According to r2SCAN, LaAg intermetallic (No. 62) has a nearest-neighbour spacing d(Ag–Ag) of 2.99 Å and a minimum La–Ag interatomic distance of 3.18 Å. According to r²SCAN+rVV10, Ba2Pt3AgSb4 (P-4m2) has a ⟨V_Bader⟩(Ba) of 25.5 Å³, a ⟨V_Bader⟩(Pt) of 25.6 Å³, a ⟨V_Bader⟩(Ag) of 20.6 Å³ and a ⟨V_Bader⟩(Sb) of 24.1 Å³. According to r²SCAN+rVV10, Rb3LiPu2Se6 (rubidium lithium plutonium selenide) (No. 12) has a hole mass along the b-axis of 5.3 mₑ, a hole effective mass mh* at 2° from [100] of 6.3 mₑ and an effective hole mass along a direction tilted 2° from the normal to the a–b plane of 33 mₑ. According to r2SCAN, ScPd2Cu intermetallic (No. 123) has a per-atom electron population of the occupied Sc(3d) states of 1.8, an occupied Sc 3d band center relative to the Fermi level of -3.69 eV, a per-atom electron population of the occupied Pd(4d) states of 9.3, an occupied Pd 4d band center relative to the Fermi level of -4.16 eV, a per-atom electron population of the occupied Cu(3d) states of 9.7 and an occupied Cu 3d band center relative to the Fermi level of -3.52 eV. According to r²SCAN+rVV10, PdC10N2H10Cl2 (No. 2) has a C24 of 0.7 GPa, a C25 of -3.1 GPa, a C26 of -5.7 GPa, a C34 of 0.6 GPa, a C35 of -1.5 GPa and a C36 of 0.7 GPa. At the r2SCAN level, Ni3Cu intermetallic (No. 139) shows a volume-normalized absorption cross section of a small nanosphere in water (400–700 nm) of 17 μm²/μm³ and a volume-normalized absorption cross section of a small nanosphere in water (700–1350 nm) of 3.2 μm²/μm³. According to r²SCAN+rVV10, Cs2CdNp2Se6 (cesium cadmium neptunium selenide) (No. 12) has a me* of 14.00 mₑ. According to r2SCAN, Ca6Mg7 (R-3m) has a plasma frequency of 4.24 eV, an RMS Fermi velocity of 5.25 ×10⁵ m/s, a ρλ of 15.2 ×10⁻¹⁶ Ω m², an ωp,min of 4.18 eV, a ħω_p (max) of 4.27 eV and a resistivity–mean free path product along the best axis of 15.2 ×10⁻¹⁶ Ω m². According to r2SCAN, VCeO4Cl (No. 12) has a ΔEf of -2.9 eV per atom. At the r²SCAN+rVV10 level, C12H20N14Ni (No. 2) shows a bulk modulus B of 20 GPa. At the r2SCAN level, Sr2SmPaO6 (strontium samarium protactinium oxide) (No. 14) shows a DOS effective mass md* of the conduction band of 14 mₑ, an effective conduction band density of states (300 K) of 1.4e+21 cm^-3, an energy separation to the next conduction band of 0.00 eV, a hole effective mass mh* of 1.9 mₑ, a hole DOS mass mdh of 3.3 mₑ and a NV (300 K) of 1.5e+20 cm^-3. At the r2SCAN level, Zr2Fe3Co (P63/mmc) shows a ⟨V_Bader⟩(Zr) of 14.5 Å³, a ⟨V_Bader⟩(Fe) of 14.9 Å³ and a ⟨V_Bader⟩(Co) of 15.3 Å³.